Relaxed structures from a DFT study of the reaction N-H* + N-InMe2* → (N)2InMe* + CH4 (later ligand exchange; following N-H* + InMe3 → N-InMe2* + CH4; the grafted In is bonded to one N and two NH2 of the surface) on β-Si3N4(0001) with 6.0 NH2 and 6.0 NH per nm²

They can include metastable forms, forms that only their symmetry keeps from distorting, and reference structures, such as a clean host or a free molecule. Many lattices were held, and may come from another functional. Learned potentials proposed many of the starting structures, and made any amorphous part.

A slab (2 C, 50 H, 1 In, 69 N and 45 Si atoms), relaxed in r2SCAN+rVV10 with the first 60 atoms held:
167
Lattice="13.1581 0 0 -6.5791 11.3953 0 0 0 25" pbc="T T F"
H 10.907 0.976 6
H 6.859 1.361 6
H 1.971 1.461 6
H 4.328 4.775 6
H 0.28 5.159 6
H 8.55 5.26 6
H -2.251 8.573 6
H 6.859 8.958 6
H 1.971 9.058 6
H 4.546 1.866 6.36
H -0.657 2.727 6.36
H 9.268 3.005 6.359
H -2.033 5.664 6.36
H 5.922 6.525 6.36
H 2.69 6.803 6.359
H 4.546 9.463 6.36
H -0.657 10.323 6.36
H -3.89 10.602 6.359
N 8.772 0 7.197
Si 10.487 0.212 7.197
Si 7.731 1.378 7.197
Si 1.52 2.207 7.197
N -0.203 2.392 7.197
N 4.609 2.426 7.197
N 8.752 2.779 7.197
N 2.193 3.798 7.197
Si 3.908 4.011 7.197
Si 1.152 5.177 7.197
Si 8.099 6.006 7.197
N -1.97 6.225 7.197
N 6.376 6.19 7.197
N 2.173 6.577 7.197
N -4.386 7.597 7.197
Si -2.672 7.809 7.197
Si 7.731 8.975 7.197
Si 1.52 9.804 7.197
N -0.203 9.989 7.197
N 4.609 10.023 7.197
N -4.406 10.375 7.197
N 4.386 0 8.649
N 10.985 1.02 8.649
N 1.97 1.372 8.649
N 6.782 1.406 8.649
Si 5.059 1.591 8.649
Si -1.152 2.42 8.649
Si 9.251 3.586 8.649
N -2.193 3.798 8.649
N 4.406 4.818 8.649
N 0.203 5.205 8.649
N 8.549 5.171 8.649
Si -1.52 5.39 8.649
Si 5.427 6.218 8.649
Si 2.672 7.384 8.649
N 4.386 7.597 8.649
N -2.173 8.617 8.649
N 1.97 8.969 8.649
N 6.782 9.003 8.649
Si 5.059 9.188 8.649
Si -1.152 10.017 8.649
Si -3.908 11.183 8.649
N 8.772 0.003 10.133
Si 10.493 0.202 10.102
Si 7.736 1.391 10.101
Si 1.504 2.208 10.101
N -0.22 2.395 10.096
N 4.618 2.415 10.095
N 8.76 2.791 10.096
N 2.192 3.799 10.133
Si 3.913 3.998 10.101
Si 1.156 5.188 10.103
Si 8.09 6.006 10.102
N -1.961 6.214 10.096
N 6.363 6.185 10.094
N 2.186 6.585 10.095
N -4.383 7.595 10.128
Si -2.661 7.804 10.114
Si 7.741 8.982 10.097
Si 1.506 9.806 10.092
N -0.217 9.992 10.091
N 4.621 10.013 10.096
N -4.407 10.391 10.092
Si 2.684 7.396 11.548
N 2.015 8.981 11.528
N 6.796 9.004 11.549
Si 5.081 9.176 11.546
N 4.373 0.003 11.636
N 10.997 1.003 11.557
N 1.946 1.378 11.556
N 6.789 1.418 11.557
Si 5.068 1.581 11.555
Si -1.162 2.415 11.558
Si 9.243 3.596 11.561
N 4.412 4.799 11.557
N 0.214 5.224 11.558
N 8.53 5.169 11.555
Si -1.511 5.397 11.564
Si 5.428 6.197 11.557
N -2.179 8.613 11.568
Si -1.157 10.012 11.569
Si -3.918 11.197 11.552
N -2.196 3.802 11.657
N 4.4 7.587 11.654
N -0.16 2.427 12.944
N 4.558 2.445 12.945
N 8.745 2.709 12.94
N 6.427 6.203 12.943
N -2.018 6.266 12.944
N 2.182 6.536 12.947
N -0.132 10.032 12.888
N 4.586 10.055 12.93
N -4.422 10.327 12.937
Si 10.494 0.229 13.02
Si 7.72 1.335 13.012
Si 1.535 2.215 13.015
Si 3.898 4.023 13.017
Si 1.143 5.169 13.018
Si 8.127 6.006 13.017
Si 7.725 8.95 13.008
Si 1.523 9.827 12.952
Si -2.668 7.854 13.061
N 2.193 3.805 13.181
N 8.769 7.593 13.171
N 2.219 11.389 13.18
H 4.09 1.816 13.601
H 9.507 2.666 13.618
H -0.489 3.125 13.614
H -2.433 5.631 13.627
H 2.962 6.44 13.602
H 6.079 6.877 13.625
H -3.651 10.243 13.603
H 4.39 9.422 13.697
N 10.933 1.115 14.434
N 2.111 1.376 14.417
N 4.335 4.932 14.426
N 0.137 5.102 14.419
N 8.69 5.169 14.42
H 1.646 7.987 14.41
N 6.726 8.901 14.433
H 1.808 0.416 14.523
N 6.727 1.292 14.451
H 6.009 2.012 14.459
H -0.544 5.843 14.526
N -2.25 8.726 14.475
N 1.703 9.002 14.498
H 11.904 1.363 14.565
H 8.373 4.22 14.56
H 5.321 5.123 14.554
H 6.204 9.744 14.636
In -0.644 10.002 14.91
H 2.479 9.242 15.103
H -2.879 8.491 15.236
H 10.487 0.827 15.294
H 7.286 1.364 15.296
H 2.009 1.895 15.28
H 3.914 4.585 15.28
H 0.634 4.931 15.284
H 8.668 5.705 15.277
H 7.245 8.61 15.253
H 2.348 6.744 16.536
H 0.622 7.158 16.624
C -0.436 10.598 16.962
H 5.509 0.069 17.161
C 1.519 6.959 17.211
H 0.603 10.867 17.163
H -0.724 9.782 17.628
H 1.756 7.835 17.814
H 1.35 6.103 17.864

A slab (1 C, 46 H, 1 In, 69 N and 45 Si atoms), relaxed in r2SCAN+rVV10 with the first 60 atoms held:
162
Lattice="13.1581 0 0 -6.5791 11.3953 0 0 0 25" pbc="T T F"
H 10.907 0.976 6
H 6.859 1.361 6
H 1.971 1.461 6
H 4.328 4.775 6
H 0.28 5.159 6
H 8.55 5.26 6
H -2.251 8.573 6
H 6.859 8.958 6
H 1.971 9.058 6
H 4.546 1.866 6.36
H -0.657 2.727 6.36
H 9.268 3.005 6.359
H -2.033 5.664 6.36
H 5.922 6.525 6.36
H 2.69 6.803 6.359
H 4.546 9.463 6.36
H -0.657 10.323 6.36
H -3.89 10.602 6.359
N 8.772 0 7.197
Si 10.487 0.212 7.197
Si 7.731 1.378 7.197
Si 1.52 2.207 7.197
N -0.203 2.392 7.197
N 4.609 2.426 7.197
N 8.752 2.779 7.197
N 2.193 3.798 7.197
Si 3.908 4.011 7.197
Si 1.152 5.177 7.197
Si 8.099 6.006 7.197
N -1.97 6.225 7.197
N 6.376 6.19 7.197
N 2.173 6.577 7.197
N -4.386 7.597 7.197
Si -2.672 7.809 7.197
Si 7.731 8.975 7.197
Si 1.52 9.804 7.197
N -0.203 9.989 7.197
N 4.609 10.023 7.197
N -4.406 10.375 7.197
N 4.386 0 8.649
N 10.985 1.02 8.649
N 1.97 1.372 8.649
N 6.782 1.406 8.649
Si 5.059 1.591 8.649
Si -1.152 2.42 8.649
Si 9.251 3.586 8.649
N -2.193 3.798 8.649
N 4.406 4.818 8.649
N 0.203 5.205 8.649
N 8.549 5.171 8.649
Si -1.52 5.39 8.649
Si 5.427 6.218 8.649
Si 2.672 7.384 8.649
N 4.386 7.597 8.649
N -2.173 8.617 8.649
N 1.97 8.969 8.649
N 6.782 9.003 8.649
Si 5.059 9.188 8.649
Si -1.152 10.017 8.649
Si -3.908 11.183 8.649
N 8.773 0.002 10.133
Si 10.494 0.202 10.102
Si 7.736 1.39 10.101
Si 1.504 2.208 10.101
N -0.221 2.395 10.096
N 4.618 2.414 10.095
N 8.761 2.79 10.095
N 2.192 3.799 10.134
Si 3.913 3.998 10.1
Si 1.156 5.189 10.103
Si 8.09 6.005 10.101
N -1.96 6.215 10.097
N 6.364 6.185 10.093
N 2.186 6.586 10.094
N -4.383 7.595 10.127
Si -2.661 7.804 10.114
Si 7.741 8.982 10.097
Si 1.506 9.806 10.093
N -0.217 9.99 10.091
N 4.621 10.012 10.096
N -4.408 10.391 10.091
Si 2.684 7.396 11.548
N 2.012 8.98 11.531
N 6.796 9.003 11.548
Si 5.081 9.175 11.546
N 4.373 0.003 11.635
N 10.998 1.001 11.558
N 1.946 1.379 11.557
N 6.79 1.417 11.556
Si 5.068 1.58 11.554
Si -1.163 2.414 11.559
Si 9.244 3.596 11.56
N 4.413 4.798 11.557
N 0.215 5.225 11.56
N 8.531 5.168 11.554
Si -1.51 5.398 11.566
Si 5.428 6.196 11.556
N -2.179 8.613 11.568
Si -1.157 10.012 11.568
Si -3.919 11.198 11.552
N -2.195 3.802 11.657
N 4.4 7.587 11.653
N -0.16 2.427 12.946
N 4.557 2.444 12.944
N 8.748 2.707 12.939
N 6.428 6.203 12.941
N -2.013 6.269 12.946
N 2.185 6.536 12.946
N -0.135 10.032 12.89
N 4.585 10.052 12.931
N -4.423 10.328 12.936
Si 10.494 0.226 13.022
Si 7.721 1.335 13.012
Si 1.535 2.216 13.015
Si 3.899 4.022 13.016
Si 1.146 5.171 13.02
Si 8.128 6.006 13.016
Si 7.726 8.95 13.007
Si 1.519 9.825 12.956
Si -2.668 7.855 13.06
N 2.193 3.805 13.182
N 8.769 7.592 13.168
N 2.218 11.386 13.183
H 4.089 1.814 13.599
H 9.509 2.666 13.617
H -0.492 3.121 13.617
H -2.425 5.635 13.633
H 2.965 6.44 13.601
H 6.082 6.879 13.622
H -3.652 10.243 13.602
H 4.386 9.419 13.697
N 10.934 1.108 14.437
N 6.727 1.296 14.45
N 2.11 1.378 14.419
N 4.34 4.93 14.423
N 0.147 5.108 14.427
N 8.691 5.17 14.42
H 1.648 7.984 14.416
N 6.731 8.9 14.434
H 1.809 0.418 14.526
H 6.011 2.018 14.458
H 5.325 5.126 14.549
H -0.528 5.853 14.549
N -2.258 8.733 14.472
N 1.695 9 14.506
H 11.905 1.352 14.572
H 8.374 4.22 14.559
H 6.207 9.742 14.638
In -0.656 10.009 14.91
H 2.473 9.249 15.106
H -2.889 8.499 15.233
H 10.483 0.825 15.296
H 7.286 1.364 15.295
H 2.013 1.898 15.282
H 3.92 4.589 15.278
H 0.642 4.911 15.286
H 8.664 5.706 15.277
H 7.255 8.613 15.252
C -0.456 10.628 16.955
H 5.502 0.113 17.135
H 0.585 10.881 17.167
H -0.769 9.829 17.631

A slab (1 C, 46 H, 1 In, 69 N and 45 Si atoms), relaxed in r2SCAN+rVV10 with the first 60 atoms held:
162
Lattice="13.1581 0 0 -6.5791 11.3953 0 0 0 25" pbc="T T F"
H 10.907 0.976 6
H 6.859 1.361 6
H 1.971 1.461 6
H 4.328 4.775 6
H 0.28 5.159 6
H 8.55 5.26 6
H -2.251 8.573 6
H 6.859 8.958 6
H 1.971 9.058 6
H 4.546 1.866 6.36
H -0.657 2.727 6.36
H 9.268 3.005 6.359
H -2.033 5.664 6.36
H 5.922 6.525 6.36
H 2.69 6.803 6.359
H 4.546 9.463 6.36
H -0.657 10.323 6.36
H -3.89 10.602 6.359
N 8.772 0 7.197
Si 10.487 0.212 7.197
Si 7.731 1.378 7.197
Si 1.52 2.207 7.197
N -0.203 2.392 7.197
N 4.609 2.426 7.197
N 8.752 2.779 7.197
N 2.193 3.798 7.197
Si 3.908 4.011 7.197
Si 1.152 5.177 7.197
Si 8.099 6.006 7.197
N -1.97 6.225 7.197
N 6.376 6.19 7.197
N 2.173 6.577 7.197
N -4.386 7.597 7.197
Si -2.672 7.809 7.197
Si 7.731 8.975 7.197
Si 1.52 9.804 7.197
N -0.203 9.989 7.197
N 4.609 10.023 7.197
N -4.406 10.375 7.197
N 4.386 0 8.649
N 10.985 1.02 8.649
N 1.97 1.372 8.649
N 6.782 1.406 8.649
Si 5.059 1.591 8.649
Si -1.152 2.42 8.649
Si 9.251 3.586 8.649
N -2.193 3.798 8.649
N 4.406 4.818 8.649
N 0.203 5.205 8.649
N 8.549 5.171 8.649
Si -1.52 5.39 8.649
Si 5.427 6.218 8.649
Si 2.672 7.384 8.649
N 4.386 7.597 8.649
N -2.173 8.617 8.649
N 1.97 8.969 8.649
N 6.782 9.003 8.649
Si 5.059 9.188 8.649
Si -1.152 10.017 8.649
Si -3.908 11.183 8.649
N 8.773 0.003 10.134
Si 10.494 0.202 10.102
Si 7.736 1.39 10.101
Si 1.504 2.208 10.101
N -0.221 2.396 10.096
N 4.618 2.415 10.095
N 8.761 2.79 10.095
N 2.192 3.799 10.134
Si 3.913 3.998 10.101
Si 1.156 5.189 10.103
Si 8.09 6.006 10.102
N -1.96 6.214 10.097
N 6.364 6.185 10.093
N 2.186 6.586 10.095
N -4.383 7.595 10.127
Si -2.661 7.804 10.114
Si 7.741 8.982 10.097
Si 1.506 9.806 10.093
N -0.217 9.991 10.091
N 4.62 10.012 10.096
N -4.408 10.391 10.091
Si 2.684 7.396 11.548
N 2.012 8.981 11.531
N 6.796 9.003 11.548
Si 5.081 9.175 11.546
N 4.372 0.003 11.636
N 10.997 1.001 11.558
N 1.945 1.379 11.557
N 6.79 1.417 11.556
Si 5.068 1.58 11.554
Si -1.163 2.414 11.559
Si 9.244 3.596 11.56
N 4.412 4.798 11.556
N 0.215 5.225 11.56
N 8.531 5.168 11.554
Si -1.51 5.398 11.566
Si 5.428 6.197 11.556
N -2.18 8.612 11.567
Si -1.158 10.012 11.568
Si -3.919 11.198 11.551
N -2.195 3.802 11.657
N 4.4 7.587 11.653
N -0.16 2.427 12.945
N 4.557 2.444 12.943
N 8.748 2.707 12.939
N 6.428 6.203 12.941
N -2.013 6.269 12.946
N 2.185 6.536 12.946
N -0.135 10.032 12.89
N 4.585 10.052 12.931
N -4.424 10.328 12.936
Si 10.493 0.226 13.022
Si 7.721 1.335 13.012
Si 1.535 2.216 13.015
Si 3.898 4.022 13.016
Si 1.145 5.171 13.02
Si 8.128 6.005 13.016
Si 7.726 8.95 13.007
Si 1.519 9.825 12.956
Si -2.669 7.854 13.06
N 2.193 3.805 13.182
N 8.769 7.592 13.168
N 2.217 11.386 13.183
H 4.091 1.814 13.6
H 9.509 2.666 13.617
H -0.493 3.12 13.617
H -2.422 5.635 13.633
H 2.965 6.441 13.601
H 6.081 6.877 13.623
H -3.652 10.243 13.602
H 4.389 9.419 13.698
N 10.934 1.108 14.437
N 6.727 1.296 14.449
N 2.111 1.378 14.418
N 4.34 4.93 14.422
N 0.146 5.109 14.427
N 8.69 5.169 14.419
H 1.647 7.986 14.419
N 6.73 8.901 14.434
H 1.809 0.417 14.526
H 6.011 2.018 14.457
H 5.325 5.125 14.547
N -2.259 8.733 14.471
N 1.695 9.001 14.507
H 11.905 1.351 14.572
H 8.372 4.219 14.558
H -0.525 5.856 14.554
H 6.208 9.743 14.636
In -0.657 10.011 14.908
H 2.474 9.251 15.105
H -2.891 8.502 15.231
H 10.484 0.824 15.296
H 7.284 1.364 15.295
H 2.017 1.897 15.282
H 3.92 4.59 15.278
H 0.642 4.907 15.286
H 8.664 5.704 15.276
H 7.253 8.612 15.253
C -0.471 10.632 16.954
H 5.52 0.141 17.122
H 0.576 10.844 17.181
H -0.824 9.846 17.626

A slab (1 C, 46 H, 1 In, 69 N and 45 Si atoms), relaxed in r2SCAN+rVV10 with the first 60 atoms held:
162
Lattice="13.1581 0 0 -6.5791 11.3953 0 0 0 25" pbc="T T F"
H 10.907 0.976 6
H 6.859 1.361 6
H 1.971 1.461 6
H 4.328 4.775 6
H 0.28 5.159 6
H 8.55 5.26 6
H -2.251 8.573 6
H 6.859 8.958 6
H 1.971 9.058 6
H 4.546 1.866 6.36
H -0.657 2.727 6.36
H 9.268 3.005 6.359
H -2.033 5.664 6.36
H 5.922 6.525 6.36
H 2.69 6.803 6.359
H 4.546 9.463 6.36
H -0.657 10.323 6.36
H -3.89 10.602 6.359
N 8.772 0 7.197
Si 10.487 0.212 7.197
Si 7.731 1.378 7.197
Si 1.52 2.207 7.197
N -0.203 2.392 7.197
N 4.609 2.426 7.197
N 8.752 2.779 7.197
N 2.193 3.798 7.197
Si 3.908 4.011 7.197
Si 1.152 5.177 7.197
Si 8.099 6.006 7.197
N -1.97 6.225 7.197
N 6.376 6.19 7.197
N 2.173 6.577 7.197
N -4.386 7.597 7.197
Si -2.672 7.809 7.197
Si 7.731 8.975 7.197
Si 1.52 9.804 7.197
N -0.203 9.989 7.197
N 4.609 10.023 7.197
N -4.406 10.375 7.197
N 4.386 0 8.649
N 10.985 1.02 8.649
N 1.97 1.372 8.649
N 6.782 1.406 8.649
Si 5.059 1.591 8.649
Si -1.152 2.42 8.649
Si 9.251 3.586 8.649
N -2.193 3.798 8.649
N 4.406 4.818 8.649
N 0.203 5.205 8.649
N 8.549 5.171 8.649
Si -1.52 5.39 8.649
Si 5.427 6.218 8.649
Si 2.672 7.384 8.649
N 4.386 7.597 8.649
N -2.173 8.617 8.649
N 1.97 8.969 8.649
N 6.782 9.003 8.649
Si 5.059 9.188 8.649
Si -1.152 10.017 8.649
Si -3.908 11.183 8.649
N 8.773 0.003 10.133
Si 10.494 0.202 10.102
Si 7.736 1.39 10.101
Si 1.504 2.208 10.101
N -0.221 2.395 10.096
N 4.618 2.415 10.095
N 8.761 2.79 10.095
N 2.192 3.799 10.133
Si 3.913 3.998 10.1
Si 1.156 5.188 10.103
Si 8.091 6.005 10.102
N -1.96 6.214 10.097
N 6.364 6.185 10.093
N 2.186 6.585 10.094
N -4.384 7.595 10.127
Si -2.661 7.804 10.114
Si 7.741 8.982 10.097
Si 1.506 9.806 10.093
N -0.217 9.992 10.091
N 4.621 10.012 10.096
N -4.408 10.391 10.091
Si 2.684 7.396 11.547
N 2.012 8.98 11.53
N 6.796 9.004 11.549
Si 5.082 9.175 11.546
N 4.372 0.004 11.634
N 10.997 1.001 11.559
N 1.945 1.379 11.557
N 6.79 1.416 11.557
Si 5.069 1.581 11.554
Si -1.163 2.414 11.559
Si 9.242 3.595 11.561
N 4.412 4.798 11.556
N 0.215 5.225 11.56
N 8.531 5.168 11.555
Si -1.51 5.397 11.565
Si 5.428 6.197 11.556
N -2.179 8.612 11.567
Si -1.158 10.012 11.568
Si -3.919 11.198 11.551
N -2.196 3.802 11.657
N 4.401 7.587 11.652
N -0.16 2.429 12.945
N 4.558 2.445 12.944
N 8.744 2.707 12.94
N 6.428 6.203 12.942
N -2.013 6.269 12.945
N 2.186 6.537 12.946
N -0.135 10.031 12.89
N 4.585 10.051 12.931
N -4.421 10.328 12.936
Si 10.494 0.226 13.022
Si 7.719 1.333 13.014
Si 1.534 2.217 13.015
Si 3.899 4.022 13.016
Si 1.145 5.172 13.02
Si 8.127 6.005 13.016
Si 7.727 8.95 13.007
Si 1.519 9.825 12.954
Si -2.669 7.853 13.059
N 2.193 3.806 13.182
N 8.769 7.592 13.167
N 2.217 11.386 13.183
H 4.091 1.815 13.6
H 9.504 2.669 13.62
H -0.493 3.123 13.616
H -2.419 5.635 13.635
H 2.966 6.44 13.601
H 6.082 6.879 13.622
H -3.649 10.242 13.601
H 4.385 9.418 13.696
N 10.936 1.107 14.437
N 2.109 1.379 14.418
N 4.339 4.93 14.423
N 0.148 5.114 14.428
N 8.687 5.17 14.422
H 1.657 7.982 14.41
N 6.731 8.903 14.433
H 1.81 0.417 14.523
N 6.729 1.287 14.454
H 6.01 2.006 14.474
H 5.324 5.126 14.549
N -2.26 8.73 14.471
N 1.697 8.997 14.503
H 11.906 1.356 14.571
H 8.368 4.221 14.563
H -0.52 5.864 14.553
H 6.206 9.745 14.633
In -0.647 9.991 14.912
H 2.47 9.253 15.106
H -2.89 8.495 15.232
H 10.487 0.826 15.297
H 7.29 1.348 15.298
H 2.008 1.897 15.282
H 3.919 4.589 15.278
H 0.646 4.915 15.286
H 8.66 5.708 15.277
H 7.253 8.618 15.254
C -0.445 10.573 16.966
H 5.459 0.006 17.19
H 0.58 10.893 17.16
H -0.684 9.733 17.622

A slab (1 C, 46 H, 1 In, 69 N and 45 Si atoms), relaxed in r2SCAN+rVV10 with the first 60 atoms held:
162
Lattice="13.1581 0 0 -6.5791 11.3953 0 0 0 25" pbc="T T F"
H 10.907 0.976 6
H 6.859 1.361 6
H 1.971 1.461 6
H 4.328 4.775 6
H 0.28 5.159 6
H 8.55 5.26 6
H -2.251 8.573 6
H 6.859 8.958 6
H 1.971 9.058 6
H 4.546 1.866 6.36
H -0.657 2.727 6.36
H 9.268 3.005 6.359
H -2.033 5.664 6.36
H 5.922 6.525 6.36
H 2.69 6.803 6.359
H 4.546 9.463 6.36
H -0.657 10.323 6.36
H -3.89 10.602 6.359
N 8.772 0 7.197
Si 10.487 0.212 7.197
Si 7.731 1.378 7.197
Si 1.52 2.207 7.197
N -0.203 2.392 7.197
N 4.609 2.426 7.197
N 8.752 2.779 7.197
N 2.193 3.798 7.197
Si 3.908 4.011 7.197
Si 1.152 5.177 7.197
Si 8.099 6.006 7.197
N -1.97 6.225 7.197
N 6.376 6.19 7.197
N 2.173 6.577 7.197
N -4.386 7.597 7.197
Si -2.672 7.809 7.197
Si 7.731 8.975 7.197
Si 1.52 9.804 7.197
N -0.203 9.989 7.197
N 4.609 10.023 7.197
N -4.406 10.375 7.197
N 4.386 0 8.649
N 10.985 1.02 8.649
N 1.97 1.372 8.649
N 6.782 1.406 8.649
Si 5.059 1.591 8.649
Si -1.152 2.42 8.649
Si 9.251 3.586 8.649
N -2.193 3.798 8.649
N 4.406 4.818 8.649
N 0.203 5.205 8.649
N 8.549 5.171 8.649
Si -1.52 5.39 8.649
Si 5.427 6.218 8.649
Si 2.672 7.384 8.649
N 4.386 7.597 8.649
N -2.173 8.617 8.649
N 1.97 8.969 8.649
N 6.782 9.003 8.649
Si 5.059 9.188 8.649
Si -1.152 10.017 8.649
Si -3.908 11.183 8.649
N 8.773 0.003 10.133
Si 10.494 0.202 10.102
Si 7.736 1.39 10.101
Si 1.504 2.209 10.101
N -0.221 2.396 10.096
N 4.618 2.415 10.095
N 8.761 2.79 10.096
N 2.192 3.799 10.134
Si 3.913 3.998 10.1
Si 1.156 5.189 10.103
Si 8.09 6.005 10.102
N -1.96 6.214 10.097
N 6.364 6.185 10.093
N 2.186 6.586 10.094
N -4.383 7.595 10.128
Si -2.661 7.804 10.114
Si 7.742 8.982 10.097
Si 1.506 9.806 10.093
N -0.217 9.991 10.091
N 4.621 10.012 10.096
N -4.408 10.391 10.091
Si 2.684 7.396 11.548
N 2.012 8.98 11.53
N 6.796 9.003 11.549
Si 5.082 9.175 11.546
N 4.372 0.003 11.634
N 10.998 1.001 11.558
N 1.945 1.379 11.557
N 6.79 1.417 11.556
Si 5.068 1.58 11.554
Si -1.163 2.415 11.559
Si 9.243 3.596 11.56
N 4.413 4.798 11.556
N 0.215 5.225 11.56
N 8.531 5.168 11.554
Si -1.51 5.398 11.566
Si 5.428 6.197 11.556
N -2.179 8.613 11.567
Si -1.157 10.012 11.567
Si -3.92 11.198 11.551
N -2.195 3.803 11.658
N 4.401 7.587 11.653
N -0.16 2.428 12.946
N 4.556 2.444 12.943
N 8.747 2.706 12.939
N 6.429 6.203 12.941
N -2.012 6.27 12.947
N 2.186 6.536 12.946
N -0.135 10.033 12.889
N 4.586 10.051 12.931
N -4.423 10.328 12.936
Si 10.493 0.226 13.021
Si 7.721 1.334 13.012
Si 1.534 2.216 13.015
Si 3.899 4.022 13.016
Si 1.145 5.172 13.02
Si 8.129 6.006 13.016
Si 7.727 8.95 13.007
Si 1.518 9.824 12.956
Si -2.667 7.855 13.06
N 2.193 3.806 13.182
N 8.77 7.592 13.168
N 2.217 11.386 13.183
H 4.086 1.814 13.598
H 9.509 2.663 13.617
H -0.492 3.123 13.616
H -2.422 5.636 13.634
H 2.965 6.441 13.601
H 6.082 6.879 13.623
H -3.65 10.242 13.601
H 4.388 9.419 13.697
N 10.934 1.108 14.436
N 6.725 1.292 14.449
N 2.11 1.378 14.418
N 4.341 4.93 14.423
N 0.147 5.113 14.428
N 8.691 5.17 14.42
H 1.644 7.985 14.418
N 6.732 8.9 14.434
H 1.812 0.417 14.524
H 6.008 2.013 14.456
H 5.326 5.124 14.548
N -2.258 8.734 14.472
N 1.694 9 14.506
H 11.906 1.353 14.569
H 8.375 4.22 14.558
H -0.523 5.861 14.552
H 6.208 9.742 14.636
In -0.654 10.012 14.909
H 2.472 9.249 15.105
H -2.888 8.5 15.233
H 10.487 0.823 15.296
H 7.281 1.361 15.296
H 2.014 1.897 15.282
H 3.92 4.589 15.278
H 0.644 4.913 15.287
H 8.664 5.705 15.277
H 7.255 8.614 15.253
C -0.461 10.633 16.954
H 0.562 10.964 17.145
H 5.437 0.067 17.153
H -0.697 9.809 17.631

A slab (1 C, 46 H, 1 In, 69 N and 45 Si atoms), relaxed in r2SCAN+rVV10 with the first 60 atoms held:
162
Lattice="13.1581 0 0 -6.5791 11.3953 0 0 0 25" pbc="T T F"
H 10.907 0.976 6
H 6.859 1.361 6
H 1.971 1.461 6
H 4.328 4.775 6
H 0.28 5.159 6
H 8.55 5.26 6
H -2.251 8.573 6
H 6.859 8.958 6
H 1.971 9.058 6
H 4.546 1.866 6.36
H -0.657 2.727 6.36
H 9.268 3.005 6.359
H -2.033 5.664 6.36
H 5.922 6.525 6.36
H 2.69 6.803 6.359
H 4.546 9.463 6.36
H -0.657 10.323 6.36
H -3.89 10.602 6.359
N 8.772 0 7.197
Si 10.487 0.212 7.197
Si 7.731 1.378 7.197
Si 1.52 2.207 7.197
N -0.203 2.392 7.197
N 4.609 2.426 7.197
N 8.752 2.779 7.197
N 2.193 3.798 7.197
Si 3.908 4.011 7.197
Si 1.152 5.177 7.197
Si 8.099 6.006 7.197
N -1.97 6.225 7.197
N 6.376 6.19 7.197
N 2.173 6.577 7.197
N -4.386 7.597 7.197
Si -2.672 7.809 7.197
Si 7.731 8.975 7.197
Si 1.52 9.804 7.197
N -0.203 9.989 7.197
N 4.609 10.023 7.197
N -4.406 10.375 7.197
N 4.386 0 8.649
N 10.985 1.02 8.649
N 1.97 1.372 8.649
N 6.782 1.406 8.649
Si 5.059 1.591 8.649
Si -1.152 2.42 8.649
Si 9.251 3.586 8.649
N -2.193 3.798 8.649
N 4.406 4.818 8.649
N 0.203 5.205 8.649
N 8.549 5.171 8.649
Si -1.52 5.39 8.649
Si 5.427 6.218 8.649
Si 2.672 7.384 8.649
N 4.386 7.597 8.649
N -2.173 8.617 8.649
N 1.97 8.969 8.649
N 6.782 9.003 8.649
Si 5.059 9.188 8.649
Si -1.152 10.017 8.649
Si -3.908 11.183 8.649
N 8.772 0.002 10.134
Si 10.493 0.202 10.102
Si 7.736 1.39 10.101
Si 1.504 2.208 10.101
N -0.221 2.396 10.096
N 4.618 2.414 10.094
N 8.761 2.79 10.095
N 2.192 3.799 10.134
Si 3.913 3.998 10.1
Si 1.156 5.189 10.103
Si 8.091 6.006 10.101
N -1.96 6.214 10.097
N 6.364 6.185 10.093
N 2.186 6.586 10.094
N -4.383 7.595 10.128
Si -2.661 7.804 10.114
Si 7.741 8.982 10.097
Si 1.506 9.806 10.094
N -0.217 9.991 10.092
N 4.62 10.012 10.096
N -4.407 10.391 10.091
Si 2.684 7.396 11.548
N 2.012 8.98 11.531
N 6.796 9.004 11.548
Si 5.081 9.176 11.545
N 4.372 0.002 11.635
N 10.997 1.001 11.558
N 1.945 1.378 11.557
N 6.79 1.416 11.556
Si 5.068 1.58 11.554
Si -1.163 2.415 11.559
Si 9.244 3.596 11.56
N 4.413 4.798 11.556
N 0.215 5.225 11.56
N 8.531 5.168 11.554
Si -1.51 5.398 11.566
Si 5.428 6.196 11.556
N -2.18 8.612 11.567
Si -1.157 10.011 11.569
Si -3.919 11.198 11.551
N -2.195 3.803 11.657
N 4.4 7.587 11.652
N -0.16 2.428 12.945
N 4.556 2.444 12.943
N 8.747 2.707 12.938
N 6.428 6.203 12.941
N -2.014 6.268 12.946
N 2.187 6.536 12.946
N -0.135 10.03 12.891
N 4.584 10.052 12.93
N -4.423 10.327 12.936
Si 10.493 0.226 13.021
Si 7.72 1.335 13.012
Si 1.535 2.216 13.015
Si 3.899 4.022 13.016
Si 1.146 5.172 13.02
Si 8.127 6.005 13.015
Si 7.726 8.95 13.007
Si 1.519 9.824 12.957
Si -2.669 7.854 13.059
N 2.193 3.806 13.182
N 8.769 7.592 13.167
N 2.217 11.386 13.183
H 4.089 1.814 13.599
H 9.509 2.666 13.617
H -0.492 3.123 13.616
H -2.426 5.634 13.632
H 2.967 6.439 13.6
H 6.081 6.877 13.623
H -3.65 10.241 13.601
H 4.386 9.418 13.696
N 10.934 1.109 14.435
N 6.726 1.297 14.45
N 2.111 1.377 14.417
N 4.341 4.929 14.422
N 0.146 5.113 14.426
N 8.691 5.169 14.419
H 1.651 7.985 14.418
N 6.729 8.9 14.433
H 1.811 0.415 14.518
H 6.01 2.019 14.455
H 5.326 5.123 14.548
H -0.53 5.857 14.544
N -2.26 8.732 14.472
N 1.699 9 14.507
H 11.905 1.353 14.568
H 8.372 4.22 14.559
H 6.205 9.742 14.634
In -0.658 10.007 14.91
H 2.478 9.251 15.103
H -2.891 8.498 15.231
H 10.486 0.824 15.295
H 7.284 1.369 15.295
H 2.008 1.891 15.282
H 3.921 4.586 15.277
H 0.641 4.92 15.287
H 8.661 5.707 15.275
H 7.253 8.615 15.252
C -0.471 10.618 16.958
H 5.473 0.092 17.144
H 0.565 10.887 17.171
H -0.771 9.809 17.627
